First-principles data

crystal  symmetry  case  theory  result
Hg2NCl  P63/mmc  -  GGA-PBEsol  bulk modulus 60 GPa
PuGe  Pnma  +1.5% biaxial strain in the (100) plane, other dimensions held  HSE12  net magnetic moment 2.91 μB/atom
Gd2Au2In  P4/mbm  -  PET-OMat-S (machine-learned potential)  bulk modulus 69 GPa
Ti3STe5  P3m1  -  rev-vdW-DF2  density of states within about 0.2 eV of the Fermi level 0.508 states/eV per atom